First-principles data

r²SCAN predicts that a neutral cobalt vacancy defect in Sr2CoAuN (strontium cobalt gold nitride) in P4/mmm, No. 123 (vs. pure elements, 30 atoms/cell) (remark: doubtful: the cells may be in different spin or electronic states, so their differences needn't come from the stated change) has an E_form of 0.61 eV.
HSE06 predicts that gallium-site mercury (site 2 of 2) in In2Ga3Sb5 (indium gallium antimonide) in F222, No. 22 (1 out of 9) has a calculated maximum bandgap in the neighbourhood of the Fermi energy of 0.289 eV and a calculated energy separation between the highest filled and lowest empty states of 0.000 eV. Experimentally, undoped Ga0.6In0.4Sb (alloy, F-43m) has a band gap of 0.4 eV (polycrystal, 300 K, electrical and optical).
r²SCAN predicts that ZrTi3Cu2Au6 intermetallic in I4mm, No. 107 has an E_form of -0.43 eV/atom.
BEEF-vdW gives Pb7SnS8 (lead tin sulfide) in P4/mmm, No. 123 a calculated maximum bandgap in the neighbourhood of the Fermi energy of 0.285 eV and a calculated energy separation between the highest filled and lowest empty states of 0.285 eV.
HSE12s predicts that SrY4In5 intermetallic in P4/mmm, No. 123 has a calculated energy gap of 0.00 eV.
PBEsol gives a (010) film of NbMo4 (about 9 Å thick ({110} on the underlying cubic axes), with Re for the outermost Mo) a mean density of states in a window of roughly ±0.2 eV centred on EF of 0.865 states/eV per atom.
HISS gives a (100)-cut slab of Au8Ag3 intermetallic (approximately 13 Å thick, {510} in cubic notation) a calculated energy gap of 0.00 eV.
r²SCAN+SOC predicts that Ca3ClN7Ta3W in Cm, No. 8 (close dopant pair) has a mean density of states in a window of roughly ±0.4 eV centred on EF of 0.346 states/eV per atom.
r²SCAN-L predicts that a neutral cesium self-interstitial in Cs5F4H in I4/m, No. 87 (30-atom supercell) has a calculated maximum bandgap in the neighbourhood of the Fermi energy of 2.943 eV and a calculated energy separation between the highest filled and lowest empty states of 0.350 eV.
HSE06 predicts that scandium-site zirconium in Sc2AgSi2 (scandium silver silicide) in P4/mbm, No. 127 (1 out of 12) has a mean density of states in a window of roughly ±0.4 eV centred on EF of 0.351 states/eV per atom.
HSE06 gives MgS2 (magnesium sulfide) in Pa-3, No. 205 a calculated min. direct gap of 3.902 eV.
r²SCAN+SOC predicts that neutral hydrogen at an interstitial site in Ge5HfN8 in R-3m, No. 166 (vs. pure elements, 28 atoms/cell) has an E_form of 1.51 eV.
PET-OMAD-S (machine-learned potential) gives SrMgAuAg intermetallic in R3m, No. 160 a volume of 24.5 Å3/atom.
HSE06 gives a neutral magnesium vacancy defect in CaMg4Ag2 intermetallic in P42/mnm, No. 136 (28-atom supercell) a mean density of states in a window of roughly ±0.4 eV centred on EF of 0.332 states/eV per atom.
r²SCAN+rVV10 predicts that nitrogen-site carbon (site 2 of 3) in Cr3N2 (chromium nitride) in C2/m, No. 12 (1 out of 18) (remark: doubtful: it includes the strain energy of another functional's geometry) has a substitution energy of 0.94 eV.
HSE06 gives TiNiAl2 intermetallic in Cmcm, No. 63 a calculated energy gap of 0.00 eV.
PBEsol predicts that a neutral Pd-on-Pt antisite in Mg2PtPd in Cmmm (32-atom cell) has a mean density of states in a window of roughly ±0.4 eV centred on EF of 0.243 states/eV per atom.
r²SCAN+SOC gives the (010) surface of TaNbMoP3 (tantalum niobium molybdenum phosphide) in Cm, No. 8 (d_slab = 9.8 Å) a mean density of states in a window of roughly ±0.2 eV centred on EF of 0.582 states/eV per atom.
PET-OMAD-S (machine-learned potential) predicts that a 2D sheet of Hf3Ti2Se10 (hafnium titanium selenide) in C2/m, No. 12 (1L) (remark: doubtful: it includes the strain energy of another functional's geometry) has an E_form of -1.22 eV/atom.
r²SCAN+D3(BJ) predicts that a 2D sheet of S6Se4Sn5 in C2/m, No. 12 (1L) has an electron affinity of 5.17 eV.
HISS gives the (100) surface of YPd2Zn4 in P42/mnm (3.7 Å film) (remark: doubtful) a mean density of states in a window of roughly ±0.2 eV centred on EF of 0.476 states/eV per atom.
HSEsol gives the (11-20) surface of CdS (cadmium sulfide) in R3m, No. 160 (d_slab = 10.3 Å) an ionisation energy of 6.62 eV. As measured, CdS (phase not stated) has an ionisation energy of 7.26 eV (photothreshold).
PBEsol gives Rh2Al2Ge (rhodium aluminum germanide) in P-3m1, No. 164 a calculated energy gap of 0.00 eV.
PBEsol gives carbon-site silicon in U2RhC2 (uranium rhodium carbide) in I4/mmm, No. 139 (1 out of 10) a mean density of states in a window of roughly ±0.4 eV centred on EF of 1.680 states/eV per atom, a spin polarisation in the vicinity of the Fermi level of 38.19 %, a net spin magnetisation per cell of 7.996 μ_B and a maximum spin magnetic moment on a single atom of 1.168 μ_B.